| formula | space group | case | theory | remark | result |
|---|---|---|---|---|---|
| Sr2InTaO6 | C2/m | neutral Sr vacancy, 30-atom cell, from the pure elements | PET-OMat-S (machine-learned potential) | - | defect formation energy 8.51 eV |
| MoAl5 | P6322 | Zr substituting for Mo, 1 in 8 | mBEEF | doubtful: it includes the strain energy of another functional's geometry | energy of substitution 0.35 eV |
| LaSc3O6 | R3 | neutral La vacancy, 40-atom cell | r2SCAN | - | computed largest gap near EF 4.050 eV; computed energy gap between occupied and unoccupied states 0.461 eV |
| Zr5P2Se4 | C2/m | neutral point defect v_Se (6-fold site), 33-atom cell | rVV10 | - | electronic density of states near the Fermi level (within about 0.4 eV) 0.481 states/eV per atom |
| Ni3CuV4 | Fmm2 | - | SevenNet-l3i5 (machine-learned potential) | - | volume per atom 11.9 Å³ per atom |
| cubic perovskite NbBaO3 | - | - | r2SCAN+D3(BJ)-ATM+SOC | doubtful | electronic density of states near the Fermi level (within about 0.4 eV) 0.289 states/eV per atom |
| PdAuSb2 | - | (10-10) film, about 15 Å thick | r2SCAN | - | work function 4.66 eV |
| Au3Ag6In2 | C2/m | - | r2SCAN | - | volume per atom 18.1 Å³ per atom |
| AlIrSc2(110) slab | P4/mmm | 4.7 Å film | PBEsol | - | work function 3.79 eV |
| InAg3(10-10) slab | P6_3/mmc | 10.2 Å film | r2SCAN | - | surface formation energy 0.75 J/m^2 |
| GeSb2SeTe3 | Pm | point defect I_Se (3-fold site), 1 in 4 | LDA | doubtful: it includes the strain energy of another functional's geometry | energy of substitution -0.19 eV |
| W2Nb3TaHf2Si4 | Pm | - | r2SCAN | - | transverse acoustic velocity vT in polycrystalline form 3.183 km s⁻¹; Debye temperature derived from elastic moduli 416.6 K |
| Ba2Sr6Ca | C2/m | (001) surface, 11.9 Å film | PBEsol | - | electronic density of states near the Fermi level (within about 0.2 eV) 1.554 states/eV per atom |
| CaP | P-62m | - | PBEsol | - | ΔHf -1.12 eV atom⁻¹ |
| GeAs2Te4 | R-3m | point defect W_Ge, 1 in 4 | rVV10 | doubtful | energy of substitution 2.34 eV |
| Ta2NbWS8 | P-6m2 | neutral Nb-on-Ta antisite, 36-atom cell, from the pure elements | r2SCAN | doubtful: it includes the strain energy of another functional's geometry | defect formation energy -0.02 eV |
| InPt6Cr | P4/mmm | neutral point defect C_i, 32-atom cell | WC | doubtful | cell spin magnetic moment 10.37 μ_B |
| CaRu6P4 | P-6m2 | neutral N interstitial, 33-atom cell, from the pure elements | HSE06 | doubtful: it includes the strain energy of another functional's geometry | defect formation energy 1.87 eV |
| Fe7Ta6 μ phase(10-11) slab | - | 4.1 Å film | r2SCAN | - | mean nearest-neighbour distance 2.537 Å; film thickness t from the outermost nuclear positions 3.369 Å; minimum nearest-neighbour distance 2.400 Å |
| Al5CuTi | R3m | neutral point defect Cu_Al (site 1 of 5), 28-atom cell | optB88-vdW | - | electronic density of states near the Fermi level (within about 0.4 eV) 0.557 states/eV per atom |
| Ru3WSi2 | P4/mmm | neutral point defect N_i, 24-atom cell, from the pure elements | rev-vdW-DF2 | doubtful: it includes the strain energy of another functional's geometry | defect formation energy -0.49 eV |
| Ti3Si4C7 | R3m | - | SG4 | - | computed largest gap near EF 0.785 eV; computed energy gap between occupied and unoccupied states 0.785 eV |
| ordered CaMg0.5Zn1.5 | P6_3/mmc | neutral point defect Zn_Ca, 36-atom cell | r2SCAN | - | electronic density of states near the Fermi level (within about 0.4 eV) 0.491 states/eV per atom |
| Zn2Hg2CdTe5(100) slab | I-4m2 | 6.7 Å film | vdW-DF3-opt2 | - | E_vac − E_VBM 5.16 eV |